First-principles data

- bare Cu(110), one impact of a neutral 25 eV Ar atom, incident along the normal, on a line that passes 1.25 Å from Cu at the top and 1.01 Å from Cu 1.1 Å below the top, slab at 0 K: r2SCAN molecular dynamics (remark: one trajectory, not a mean) maximum depth d_max of Ar below the topmost host atom (negative above it) -0.04 Å, smallest projectile–Cu internuclear distance during the collision 1.55 Å, highest recoil energy among the slab's copper atoms 8.22 eV
- free monolayer of h-BN, one impact of a neutral 35 eV Ar atom, incident along the normal, on a line that passes 0.71 Å from B at the top and 0.73 Å from N at the top, slab at 0 K: r2SCAN molecular dynamics (remark: one trajectory, not a mean) maximum depth d_max of Ar below the topmost host atom (negative above it) -0.47 Å, smallest projectile–B internuclear distance during the collision 1.39 Å, smallest projectile–N internuclear distance during the collision 1.68 Å, highest recoil energy among the slab's boron atoms 5.66 eV, highest recoil energy among the slab's nitrogen atoms 10.62 eV